Computed values

Task: estimate the PBEsol ΔSCF on r2SCAN+rVV10 geometries result for a surface Hf atom (bonded to 4 O and 2 F, and to O of the adsorbate; 1.0 Å below the adsorbate-free surface's top heavy atom) beside intact adsorbed H2O on HfO$_{2}$(001) (monoclinic, fluorinated, bridging F: 7.6 nm⁻²) (coverage 0.95 per nm²) (remark: its lab check passed, but had no case like this; one of several forms of this termination; the surface is metastable, as it has a lower form; its calibration, in a metal, may not carry over; less sure for a transition metal in a compound).
Answer: binding energy E$_{b}$ of the hafnium 4f7/2 level with respect to the vacuum level of the surface without adsorbates (calibrated to one measured line) 22.35 eV